Computed values

We ran r²SCAN on the complex formed by an O self-interstitial and a Ga-on-Zn antisite (O_i–Ga_Zn) in indium gallium zinc oxide (#10) (Ga and Zn ordered in rows, charge -1, on the O site with 2 Ga at 1.89 to 1.90 Å and 2 Zn at 1.99 to 2.34 Å) and found that its Q_Ga (Bader, single atom at r = 1.2 Å from the defect centre) is 1.99 e, its Q_O (Bader, single atom at r = 1.2 Å from the defect centre) is -1.31 e, its Q_O (Bader, single atom at r = 1.3 Å from the defect centre) is -1.29 e, its Q_Zn (Bader, single atom at r = 2.3 Å from the defect centre) is 1.36 e, its 2-atom average of the O net atomic charge (Bader) at 2.5 Å from the defect center is -1.30 e and its Q_Ga (Bader, single atom at r = 2.5 Å from the defect centre) is 1.90 e.
We ran transition-state theory on optB88-vdW//r²SCAN+rVV10 on the reaction benzaldehyde → C7H6O* (in which the surface's O-Si bond parts) on amorphous SiO2 with 4.1 OH/nm² (1.45 nm² cell, gas at 10 Pa) (remark: r2SCAN+rVV10 missed its lab check on sticking probabilities; one patch of a glass that a learned potential made; the slab has a lower form) and found that its E_a(from adsorbed state, 250 °C) in the Arrhenius rate law is 2.12 eV, its log10[k(250 °C)/s⁻¹] for the adsorbed precursor state reacting is -8.0, its log10 of the back-reaction rate constant in s⁻¹ at 250 °C is -5.5 and its base-10 logarithm of the reactive sticking coefficient, 250 °C is -12.8.
When the reaction Hf(OiPr)4 → Hf(OiPr)3* + OiPr* (Hf(OiPr)4 = tetraisopropoxohafnium) on amorphous Al2O3 with 7.2 OH/nm² (2.22 nm² cell) is calculated with r²SCAN+rVV10 (remark: this method missed its lab check on barriers; a higher saddle may lie on the way; an unconfirmed saddle; includes a surface proton's move; one patch of a glass that a learned potential made; other bonds change too; the saddle may be that of another motion; the slab has a lower form), the transition-state energy relative to the adsorbed state is 0.10 eV.
When a free-standing (100) film of 6 cation layers cut from polar orthorhombic (Pca21) HfO2 (polar axis c, with 1 H2O taken up on each face per 25 Å² cell) is calculated with HSE06 on r²SCAN+rVV10 geometries (remark: this method missed its lab check; sensitive to the arrangement of H; the k-mesh can miss a band edge), the IP (bulk VBM, average of both sides) is 7.98 eV.
We ran RPBE ΔSCF on r²SCAN+rVV10 geometries on a surface Mo atom (bonded to H and 10 Mo, and to Si of the adsorbate; 0.1 Å above the adsorbate-free surface's top heavy atom) beside reacted SiH2Cl2 (split into SiH2 (on Mo) and 2 × Cl (on Mo)) on bare Mo(110) (coverage 0.89 per nm²) (remark: its lab check passed, but had no case like this; other products may be lower) and found that its molybdenum 3d5/2 electron binding energy below the Fermi level after calibration against a single experimental peak is 227.67 eV and its molybdenum 3d5/2 core-electron binding energy shift (ΔCEBE) from the same level in the substrate is -0.22 eV.
We ran transition-state theory on rev-vdW-DF2//r²SCAN+rVV10 on the reaction Ru(PhEt)(Et-chd) → Ru(PhEt)* + Et-chd* (Ru(PhEt)(Et-chd) = (1-ethyl-1,4-cyclohexadiene)(ethylbenzene)ruthenium) at a full inhibitor layer of acetylacetone (enol) (bound by Hacac → C5H7O2* + ½ H2; 2.5 per nm²) on Ru (0001), bare (1.57 nm² cell, gas at 10 Pa) (remark: not checked against measurements; from a constrained structure, not a true saddle; the inhibitors move aside, over an unknown barrier; with estimated vibrations) and found that its log10[k(250 °C)/s⁻¹] for the adsorbed precursor state reacting is -22.9.
We ran r²SCAN+rVV10 on the reaction SiH4(g) → SiH3* + H* (dissociative adsorption) at the two atoms of one dimer (bare Si and bare Si) on Si(001)-(2×1) with all other surface sites capped by Cl (2.36 nm² cell) (remark: this method missed its lab check on barriers) and found that its forward reaction barrier from the adsorbed state is 0.23 eV, its saddle-point energy relative to the separated reactants is -0.32 eV and its activation energy for the back reaction is 2.09 eV.